Calculated properties

Hf3GaC (Pm-3m)
functional: GGA-PBEsol
bulk elastic modulus: 161 GPa

Sr2MgCl6 (C2/m)
functional: r2SCAN+D3(BJ)
bulk elastic modulus: 30 GPa

Fe2PtCu8 (C2/m)
functional: EAM (force field)
bulk elastic modulus: 107 GPa

NbNi2Sn (Fm-3m)
functional: GGA-PBEsol
bulk elastic modulus: 192 GPa